Computed values

Calculations on monoclinic MgLi₂SiS₂Se₂ (space group #5) with PBEsol yield a hole effective mass (harmonic mean over directions) of 1.335 m₀, a modulus of rigidity (Hill average) of 16.45 GPa, a Young's modulus (Voigt–Reuss–Hill average) of 43.63 GPa, a polycrystalline Poisson's ratio ν (Hill average) of 0.326 and a longitudinal acoustic velocity (polycrystalline average) of 4.766 km s⁻¹.
Calculations on C6Al2Cl10N2S4 (space group P-1) (+2% uniaxial strain along [001], other dimensions held) with r²SCAN+D4 (remark: doubtful) yield a hole effective mass (harmonic mean over directions) of 3.283 m₀.